Calculated properties

## ZnBeSi2N4 (I-4, tetragonal)
r2SCAN results
depth of the hole polaron level: 0.63 eV
E_ST (hole): 0.19 eV

## olivine-type CaMgGeO4
r2SCAN results
depth of the hole polaron level: 2.00 eV
E_ST (hole): 0.757 eV

## Ca3Ta2O8 (I4_1/a, tetragonal)
r2SCAN results
depth of the hole polaron level: 2.73 eV
E_ST (hole): 1.13 eV

## Rb2Zn3S4 (Ibam, orthorhombic)
r2SCAN results
depth of the hole polaron level: 0.90 eV
E_ST (hole): 0.15 eV

## NaVO2F2 (P2_1, monoclinic)
r²SCAN+rVV10 results
depth of the hole polaron level: 2.07 eV
E_ST (hole): 0.85 eV

## Y3BiO6 (R-3)
r2SCAN results
depth of the hole polaron level: 1.76 eV
E_ST (hole): 0.781 eV

## Cs2TeOF4 (Cmcm, orthorhombic)
r²SCAN+rVV10 results
depth of the hole polaron level: 3.38 eV
E_ST (hole): 1.619 eV

## YInO3 (P6_3cm, hexagonal)
r²SCAN+rVV10 results
depth of the hole polaron level: 1.24 eV
E_ST (hole): 0.345 eV

## MgZnO2 (P3m1, trigonal)
r2SCAN results
depth of the hole polaron level: 0.68 eV
E_ST (hole): 0.19 eV

## La3Al5O12 (Ia-3d, cubic)
r2SCAN results
depth of the hole polaron level: 1.76 eV
E_ST (hole): 0.44 eV

## Na2BaSi2O6 (P21)
r2SCAN results
depth of the hole polaron level: 2.41 eV
E_ST (hole): 0.988 eV

## Rb3K3Se2S4 (P-62m, hexagonal)
r²SCAN+rVV10 results
depth of the hole polaron level: 0.88 eV
E_ST (hole): 0.335 eV

## CsSmO2 (P6_3/mmc, hexagonal)
r2SCAN results
depth of the hole polaron level: 1.24 eV
E_ST (hole): 0.42 eV

## NaTa3O8 (Ibam)
r2SCAN results
depth of the hole polaron level: 1.79 eV
E_ST (hole): 0.47 eV
depth of the self-trapped hole level on O: 1.79 eV

## PF5 (P6_3/mmc, hexagonal)
r²SCAN+rVV10 results
depth of the hole polaron level: 5.67 eV
E_ST (hole): 1.921 eV

## Ti3GeO8 (C222, orthorhombic)
r2SCAN results
depth of the hole polaron level: 1.57 eV
E_ST (hole): 0.54 eV

## AgSbSO2F6 (P2_1/c, monoclinic)
r2SCAN results
depth of the hole polaron level: 1.90 eV
E_ST (hole): 0.88 eV
self-trapped hole (STH) migration energy: 0.266 eV

## ZrSnO4 (Cmmm, orthorhombic)
r2SCAN results
depth of the hole polaron level: 1.45 eV
E_ST (hole): 0.341 eV

## CaSnTeO6 (P312)
r²SCAN+rVV10 results
depth of the hole polaron level: 1.94 eV
E_ST (hole): 0.715 eV

## ScAsO3 (P2_1/m, monoclinic)
r²SCAN+rVV10 results
depth of the hole polaron level: 1.78 eV
E_ST (hole): 0.642 eV

## Na5Hf2F13 (C2/m, monoclinic)
r2SCAN results
depth of the hole polaron level: 5.02 eV
E_ST (hole): 1.99 eV

## La2ZnO4 (Pnma, orthorhombic)
r2SCAN results
depth of the hole polaron level: 1.39 eV
E_ST (hole): 0.573 eV

## Ca4V2O9 (P-3c1, trigonal)
r2SCAN results
depth of the hole polaron level: 2.09 eV
E_ST (hole): 0.86 eV
depth of the self-trapped hole level on O: 2.09 eV

## BaGa2O3S (Imm2)
r2SCAN results
depth of the hole polaron level: 1.65 eV
E_ST (hole): 0.72 eV
depth of the self-trapped hole level on O: 0.00 eV

## CaC2O2N2 (R3c, rhombohedral)
r²SCAN+rVV10 results
depth of the hole polaron level: 1.21 eV
E_ST (hole): 0.492 eV

## Mg2WO5 (Cmcm, orthorhombic)
r2SCAN results
depth of the hole polaron level: 2.55 eV
E_ST (hole): 0.833 eV

## LiBiO3 (Pccn, orthorhombic)
r2SCAN results
depth of the hole polaron level: 1.08 eV
E_ST (hole): 0.374 eV

## Bi2Al4O9 (Pbam)
r2SCAN results
depth of the hole polaron level: 1.73 eV
E_ST (hole): 0.549 eV

## NaSbClF3 (Pbca, orthorhombic)
r2SCAN results
depth of the hole polaron level: 3.23 eV
E_ST (hole): 1.42 eV
self-trapped hole (STH) migration energy: 0.436 eV

## Sr3MoO6 (R-3, rhombohedral)
r2SCAN results
depth of the hole polaron level: 2.24 eV
E_ST (hole): 0.88 eV

## Rb2SiS3 (C2/m, monoclinic)
r2SCAN results
depth of the hole polaron level: 1.38 eV
E_ST (hole): 0.46 eV

## Li2GeO3 (Cmc2_1, orthorhombic)
r2SCAN results
depth of the hole polaron level: 2.36 eV
E_ST (hole): 0.90 eV